Formula & Space group & Case & Method & Remark & ΔE$_{seg}$ (smaller-volume site in the fault plane, negative = segregation favored) [eV] \\
\hline
Ru & P6$_3$/mmc, hexagonal & Li on Ru's site at the coherent twin boundary on (10-12) & r²SCAN & not checked against measurements; the reference site may not be converged & -0.569 \\